First-principles data

C2N2O6Se2 [C2/c, No. 15] by r2SCAN+D3(BJ)-ATM -> static dielectric constant 4